Simulation summary

| crystal | symmetry | system | functional | remark | CBM effective mass [m0] |
|---|---|---|---|---|---|
| GaAl4P4As | R3m | +3.6% shear strain between [0001] and [11-20] | TM | doubtful: the cell isn't fully relaxed | 0.34 |
| Y2ScInN4 | Pmmm | on the lattice of Y2ScGaN4 | r2SCAN+rVV10 | - | 0.28 |